With DD-r²SCAN, we obtain for an oxygen divacancy (Vac_O–Vac_O) in ordered Hf0.5Zr0.5O2 (Pc) (two O sites: 2 Hf + 2 Zr at d̄ = 2.19 Å, and 2 Hf + 2 Zr at d̄ = 2.19 Å, M = 1 μB (q = +1), 0 μB (q = 0), metastable at q = +1) (remark: such values missed their lab check) a Franck–Condon energy EFC in final charge state +1, from the ground-state geometry of initial charge state 0 of 0.77 eV, a Huang–Rhys factor S for relaxation in charge state +1 from the geometry of charge state 0 of 24, an effective vibrational energy ħΩ of the charge +1 state along the +1/0 configuration coordinate of 24 meV, a Franck–Condon energy EFC in final charge state 0, from the ground-state geometry of initial charge state +1 of 0.81 eV, a Huang–Rhys factor S for relaxation in charge state 0 from the geometry of charge state +1 of 24 and an effective vibrational energy ħΩ of the charge 0 state along the +1/0 configuration coordinate of 25 meV. Calculations on an O atom (neighbours Ga at 1.87 Å (which has 4 O), Ga at 1.97 Å (5 O), Ga at 1.99 Å (5 O)) in a-Ga2O3 (pristine, quenched model 1, 1 eV broadening, energies calibrated against the measured ZnO peak) with LAK with a full core hole on r²SCAN geometries (remark: such values missed their lab check; a learned potential made the glass) yield an oxygen K-edge photoabsorption onset (defined by σ reaching 0.25 Mb) of 532.43 eV, a centre of gravity of the oxygen K-edge X-ray absorption spectrum over 528–548 eV of 538.80 eV, a position of the 1st of 3 absorption peaks at the O K edge of 534.9 eV, an absorption peak position E_peak at the O K edge (peak 2 of 3) of 539.2 eV and an O K-edge XANES peak position (peak 3 of 3) of 541.6 eV. Calculations on interstitial C paired with interstitial O in RuAl (Pm-3m) (CsCl type structure, 108-site supercell, 2.49 Å apart, sharing 1 host neighbour, C beside 2 Al and 4 Ru, O beside 2 Al and 2 Ru) with r2SCAN meta-GGA (remark: not checked against measurements) yield a binding energy (positive for attraction) of -0.768 eV. With DD-PBE0 on HSE06 geometries, we obtain for a carbon-for-oxygen substitution next to a copper interstitial (C_O–Cu_i) in alpha-quartz SiO2 (charge +2, spin 1/2, about C1 symmetry, nucleus: O with 2 Si at 1.58 to 1.64 Å, 2.81 Å from the atom with the most spin) (remark: may be spin-contaminated) an isotropic part of the ¹⁷O hyperfine tensor of -10.9 MHz, an electron–nuclear dipolar coupling constant T for ¹⁷O (A∥ = A_iso + 2T) of -6.00 MHz, a ¹⁷O NQCC of -5.40 MHz and a N↑ − N↓ in the atom's Voronoi cell of 0.035 electrons.